Calculated properties

| Crystal | Space group | System | Theory | Remark | Result |
|---|---|---|---|---|---|
| ErAlB2O6 | R-3 | - | PBEsol+SOC | - | net magnetization 0.3 μB per atom |
| InS₃SbSe | P1, No. 1 | - | DFT-PBEsol | doubtful: it relaxed to a cell whose proportions differ from the given one's by over 8% | lowest zone-center optical phonon frequency (negative if imaginary) 51.35 cm⁻¹; mean clamped-ion dielectric constant 7.296; orientationally averaged refractive index in the long-wavelength limit 2.701 |
| Bi₂CaIn₂ | P6₃/mmc, No. 194 | - | DFT-HSE06 | - | volume per atom 34 Å^3/atom |
| GeHfO₄ | Cmmm, No. 65 | -1.2% biaxial strain in the (100) plane | DFT-PBEsol | - | median optical transition energy E_med 9.147 eV; strain energy per atom 5.657 meV atom⁻¹; average in-plane stress (tensile positive) -6.726 GPa |
| Mo3B4 | Immm | on the lattice of Cr3B4 | WC | - | D(E) averaged from about 0.2 eV below to about 0.2 eV above EF 0.336 states/eV per atom |
| Ga₅La₃Ni | P-62m, No. 189 | - | DFT-r2SCAN | - | crystallographic density Dx 6.873 g/cc; average distance from each atom to its closest neighbor 2.813 angstrom; lattice parameter a 7.207 angstrom; c 4.426 angstrom; avg. NN distance at the Ni site (9 neighbors) 2.785 angstrom |
| AuCu₃S₂ | R32, No. 155 | +4.5% uniaxial strain along [0001] | DFT-r2SCAN | - | volume per atom 19 Å^3/atom |
| AlGaIr₂Mn₂Ti₂ | P-4m2, No. 115 | - | PET-OMat-S (machine-learned potential) | - | volume per atom 14 Å^3/atom |
| Br₂ISc | C2/m, No. 12 | +2.4% biaxial strain in the (001) plane, other dimensions held | HSE06+D3 | doubtful | electron effective mass 1.61 m_e |
| CaCdHP | P6₃mc, No. 186 | - | PBEsol+SOC | - | directional harmonic mean hole mass ⟨1/mh*⟩⁻¹ 0.537 m_e |
| C₂H₁₂Ga₂N₂ | P2₁/c, No. 14 | at 1 GPa | r²SCAN+D3(BJ) | - | calculated Eg^dir 5.188 eV |
| MnTiV₂ | Fm-3m, No. 225 | - | DFT-r2SCAN | doubtful: a missing or small moment may come from starting with too little spin, or none | crystallographic density Dx 6.531 g/cc; average distance from each atom to its closest neighbor 2.566 angstrom; lattice parameter a 5.927 angstrom; avg. NN distance at the Mn site (8 neighbors) 2.566 angstrom |
| Ge₄Ni₃Sr₂Zn | P-4m2, No. 115 | - | DFT-PBEsol | without LO-TO splitting | maximum zone-center phonon frequency (no LO-TO splitting) 241 cm⁻¹ |
| OsTlBr6 | R-3m | -0.75% uniaxial strain along [11-20] | SevenNet-0 (machine-learned potential) | - | strain energy per atom 0.023 meV atom⁻¹; σ (uniaxial, tension positive) -0.025 GPa |
| Cl₄Si | I-43m, No. 217 | at 0.5 GPa | TASK | - | photon energy at which the absorption coefficient reaches 10 μm⁻¹ 8.749 eV; reflectance R at λ = 589 nm 4.267 %; refractive index at 589 nm 1.521; extinction coefficient κ (λ = 589 nm) 0.000; refractive index at 193 nm 1.674; extinction coefficient κ (λ = 193 nm) 0.000 |
| Mo₆Ni₇ | R-3m, No. 166 | +1% uniaxial strain along [1-100] | DFT-r2SCAN | - | lattice parameter a 4.748 angstrom; c 25.52 angstrom; crystallographic density Dx 9.939 g/cc; average distance from each atom to its closest neighbor 2.454 angstrom; shortest bond length from Mo to its first coordination sphere 2.411 angstrom; distance from Mo to its farthest first-shell neighbor 3.019 angstrom |